Simulation summary

Within DFT (PBE), the (001) surface of YNbO4 (space group P2/c) (5.3 Å film) is found to have a CBM depth below vacuum of 2.90 eV.
hexagonal HfB2 was studied in AM05, where its DOS within ~0.4 eV of EF equals 0.089 states/eV per atom.